We ran transition-state theory on HSE06-D3(BJ)//r2SCAN+rVV10 on the reaction O-H* + MoO2Br2 → O-MoOBr2(OH)* on amorphous MoO₃, OH coverage 4.1 nm⁻² (native MoOx model) (10 Pa gas pressure, 1.46 nm² cell) (remark: r2SCAN+rVV10 missed its lab check on sticking probabilities; an upper limit; from a constrained structure, not a true saddle; one patch of a glass that a learned potential made; the product can fall back, so it assumes a further step that takes 1 s; with estimated vibrations) and found that its log10 of the net turnover frequency in s⁻¹ at 150 °C, neglecting competing reactions is -4.9, its log10 of the net turnover frequency in s⁻¹ at 250 °C, neglecting competing reactions is -6.7, its log10 of the net turnover frequency in s⁻¹ at 350 °C, neglecting competing reactions is -7.9 and its log10 of the net turnover frequency in s⁻¹ at 450 °C, neglecting competing reactions is -8.7.

We ran rev-vdW-DF2 on cyclic CH(SiCl₃)CHCHCHCH adsorbed on Si-terminated TaSi₂(10-12) and found that its d_min(C–Si), adsorbate C to surface Si is 1.93 Å, its d_min(C–Ta), adsorbate C to surface Ta is 2.54 Å, its Cl–Si bond length in the adsorbate is 2.05 Å, its Si–C bond length in the adsorbate is 1.86 Å and its longest C-C bond length in the adsorbate is 1.56 Å.

We ran r2SCAN on HSE06 geometries on Cu on C's site in C (space group Fd-3m) (charge +1, spin 1, about C3v symmetry, nucleus: C with 4 C at 1.49 to 1.56 Å, 2.57 Å from the atom with the most spin, mean of 6 alike) (remark: in a test radical the isotropic part was over 25% off the all-electron value) and found that its isotropic ¹³C hyperfine coupling constant is -4.51 MHz and its axial component b of the carbon-13 hyperfine tensor (A∥ = a + 2b) is 1.37 MHz.

When V_O + N near the interface of a-SiO₂ on a-InGaZnO₄ (model 2) (z = 1.3 Å into amorphous InGaZnO₄, with z = 0 at interface 2) is calculated with r2SCAN (remark: one site in one model; a metastable level in HSE06; the glass itself may hold the carrier; includes a wider rearrangement of the stack; the same calculation in HSE06 missed its lab check), the Fermi level above the amorphous InGaZnO₄ VBM at which charge states +2 and +1 have equal formation energy is 1.31 eV, the Fermi level above the amorphous InGaZnO₄ VBM at which charge states +1 and 0 have equal formation energy is 1.15 eV and the Fermi level above the amorphous InGaZnO₄ VBM at which charge states 0 and -1 have equal formation energy is 0.95 eV.

We ran rev-vdW-DF2 on SiH₂OCH(CH₂N(CH₃)₂)(CH₃)/Si-terminated NiSi₂(111) and found that its total net Bader charge summed over the adsorbate atoms is 0.01 e, its adsorbate-induced work function change, one adsorbate per 1.15 nm² is -0.95 eV and its highest-frequency harmonic mode of the adsorbate is 3089 cm^-1.

We ran HSE06 on a B substitutional on Si neighboring a Mg substitutional on Si (B_Si–Mg_Si) in alpha-quartz SiO₂ (charge -2, spin 1/2, about C1 symmetry, nucleus: O with 1 B at 1.45 Å and 1 Si at 1.59 Å, 2.3 Å from the atom with the most spin) and found that its Np↑ − Np↓ in the atom's PAW sphere is 0.048 electrons.

We ran r2SCAN+rVV10//rev-vdW-DF2 on the reaction BHF2* → BHF* + F* on Ir(211) (remark: not checked against measurements) and found that its energy of reaction with all species adsorbed separately is -0.07 eV.

We ran HSE06 on r2SCAN+rVV10 geometries on a stack of α-In2Se3-type Ga2Se3 (fourfold side up), α-In2Se3-type Ga2Se3 (fourfold side up) and α-In2Se3-type Ga2Se3 (fourfold side down) (bottom to top) in AcBbA BaCcB CaAbC stacking (sites lettered from the bottom, anions in capitals) (remark: not checked against measurements) and found that its share of the CBM partial charge density in layer 2 from the bottom is 48 % and its share of the CBM partial charge density in layer 3 from the bottom is 50 %.

We ran r2SCAN molecular dynamics on the recoil ejection of F from the surface of fluorinated α-Al2O3(1-102), with 8.2 terminal F and 8.2 bridging F per nm² (kick along the outward normal to the F atom, which has 1 F-Al bond to the surface and lies 0.01 Å below the highest atom, 1.22 nm² cell at 0 K) (remark: not checked against measurements) and found that its critical recoil energy is 8.31 eV and its threshold recoil energy / frozen-atom removal energy is 1.19.

When hydroxylated anatase TiO2(001), with 4.7 terminal OH per nm², after adsorbing 1.6 HCl per nm² (1.28 nm² cell) is calculated with r2SCAN+rVV10, the average Bader charge on added Cl atoms coordinated to 1 Ti is -0.68 e and the d(Cl-Ti), mean for added Cl bonded to 1 Ti is 2.419 Å.

When zinc blende ZnO with Li on 16.7% of the cation sites and B on 16.7% of the cation sites (stress-free, one quasi-random Zn32Li8B8O48 cell) is calculated with r2SCAN+rVV10 (remark: not checked against measurements), the lattice constant a is 4.389 Å.

We ran PBE0-D3(BJ)//ωB97X-D3(BJ) on the gas-phase ion-pair formation e⁻ + MnCpF → MnF⁺ + Cp⁻ + e⁻ (remark: not checked against measurements) and found that its thermodynamic energy threshold E_thr at 0 K is 9.50 eV.

When CH₃NCNCH₃(ads) on CoSi₂(111) with Si termination and a precoverage of 16.1 Si/nm² (lateral cell area: 1.12 nm²) is calculated with rev-vdW-DF2 (remark: this method missed its lab check on clean surfaces), the adsorption energy, with more negative values meaning stronger binding is -1.63 eV and the shift in adsorption energy vs. the clean surface (positive if weaker) is 0.81 eV.

We ran LDA on r2SCAN geometries on the inversion domain boundary of the type IDB* on (10-10) in InN (space group P6₃mc) (εxx = εyy = −2%, with x and y in the plane) (remark: not checked against measurements) and found that its planar fault energy is 272 mJ/m².

We ran transition-state theory on r2SCAN+rVV10 on tricarbonyl(trimethylenemethane)ruthenium adsorbed on a full inhibitor layer of CF3COOH (bound by CF3COOH → C2O2F3* + ½ H2; 5.6 per nm²) on pristine (100) surface of TiN (10 Pa gas pressure, 1.78 nm² cell) (remark: not checked against measurements; its electronic state is in doubt; with estimated vibrations) and found that its log10 of the equilibrium fractional coverage of the molecular (non-dissociated) precursor state at 250 °C, ignoring its reactions is -11.6.

When gaseous CuCl(C2Me2) (name: (2-butyne)chlorocopper) is calculated with ωB97M-V//ωB97X-D3(BJ) (remark: not checked against measurements), the electron affinity E(optimized neutral) − E(optimized anion) is 0.45 eV and the vertical detachment energy of the anion is 2.34 eV.

When the gas-phase dissociative ionization e⁻ + InOBr → InBr⁺ + O + 2 e⁻ is calculated with ωB97M-V//ωB97X-D3(BJ) (remark: not checked against measurements), the thermodynamic energy threshold E_thr at 0 K is 11.33 eV.

We ran r2SCAN-D4//ωB97X-D3(BJ) on gaseous PhPO3H2 (name: phenylphosphonic acid) (remark: not checked against measurements; the ion is at best metastable) and found that its electron affinity E(optimized neutral) − E(optimized anion) is 0.08 eV and its vertical detachment energy of the anion is 0.41 eV.

When HCOOH* → COOH* + H* on Rh(111) already carrying 3.0 × 10¹⁴ CH₂CHCH₂/cm² (lateral cell area: 1.01 nm²) is calculated with harmonic transition-state theory on optB88-vdW//rev-vdW-DF2 (remark: the same calculation in rev-vdW-DF2 missed its lab check on clean surfaces' barriers; any barrier to entering the layer is left out), the log10(reaction probability per collision from the gas) at 300 °C, site blocking by the layer ignored is -1.2.

When SiH2(NEt2)2 adsorbed on Ru(0001), with a full layer of H in fcc hollows (non-dissociative adsorption, θ = 0.63 nm⁻²) is calculated with r2SCAN+rVV10 (remark: not checked against measurements; at best metastable, as a reacted form is lower in r2SCAN+rVV10), the Ead (negative values indicate attraction to the surface) is -1.00 eV.

When gaseous TaO(NH2)⁺ (doublet, cation of: amidooxotantalum) is calculated with ωB97X-D3(BJ), the charge on the Ta atom from Hirshfeld population analysis (HPA) is 1.15 e, the charge on the O atom from Hirshfeld population analysis (HPA) is -0.26 e, the Hirshfeld group charge q(NH2) of the amido ligand is 0.11 e, the Hirshfeld spin population ρ_spin(Ta) is 1.02, the Hirshfeld spin population ρ_spin(O) is -0.01 and the Hirshfeld spin on NH2 is 0.00.

We ran r2SCAN on an O atom (bonded to 3 In and 1 Zn; to 2 In and 1 Zn without the defect; 3.84 Å from the defect) at interstitial H (charge -1; as H on metal; nearest metals In at 1.8 Å, In at 2.5 Å, In at 2.9 Å, Zn at 3.3 Å and Zn at 3.5 Å) in a-In–Ga–Zn–O with cation ratio In:Ga:Zn = 4:1:1 (remark: such values missed their lab check; a learned potential made the glass; usually not the lowest form at this charge; includes a lasting rearrangement of the glass) and found that its C_Q(¹⁷O) is -2.83 MHz and its electric field gradient asymmetry parameter is 0.32.

We ran ωB97M-V/SMD//B3LYP-D4 with no outer waters on the aqueous complexation reaction [AuCl₂(H₂O)₂]⁺ + Cl⁻ = [AuCl₃(H₂O)]⁰ + H₂O (remark: this method missed its lab check; the method's mean absolute error on like measurements is 8.1 log units) and found that its lg K for complex formation at 25 °C is 19.0 and its standard Gibbs free energy of reaction at 25 °C is -108.5 kJ mol⁻¹.

When NH2 adsorbed on a free monolayer of WS2 (coverage 0.72 per nm², intact) is calculated with r2SCAN+rVV10, the d_min(N_ads···S_surf), nonbonded is 2.90 Å and the largest N-H bond length change upon adsorption is 0.001 Å.